First-principles data

Task: estimate the MACE-MPA-0 (machine-learned potential) result for SnSi9 (R3m) (remark: without LO-TO splitting).
Answer: highest zone-center phonon frequency 422 cm⁻¹

Task: estimate the PBE+D3(BJ) result for aluminum thiophosphate (No. 112) (remark: without LO-TO splitting).
Answer: highest zone-center phonon frequency 583 cm⁻¹

Task: estimate the PBE result for Li2O6TeZr (No. 146) (under biaxial strain of +1.6% in the (0001) plane, other dimensions fixed) (remark: without LO-TO splitting).
Answer: highest zone-center phonon frequency 750 cm⁻¹

Q: What does PET-OMAD-S (machine-learned potential) give for GaN3ScY (No. 156) (remark: without LO-TO splitting)?
A: The highest zone-center phonon frequency is 627 cm⁻¹.

Q: What does PBE give for MgCdSTe (R3m) (remark: without LO-TO splitting)?
A: The highest zone-center phonon frequency is 256 cm⁻¹.

Task: estimate the PET-OMat-S (machine-learned potential) result for C5Si4V (No. 156) (remark: without LO-TO splitting).
Answer: highest zone-center phonon frequency 859 cm⁻¹

Q: What does PBE give for ordered Cd0.5Zn0.5S (No. 115) (under biaxial strain of +1% in the (110) plane, other dimensions fixed) (remark: without LO-TO splitting)?
A: The highest zone-center phonon frequency is 285 cm⁻¹.

Task: estimate the LDA result for ytterbium monosulfide (No. 225) (in the YbSe lattice) (remark: without LO-TO splitting).
Answer: highest zone-center phonon frequency 188 cm⁻¹
Experimentally, unstrained YbS (Fm-3m) has a zone-centre TO phonon of 199 cm⁻¹ (IR).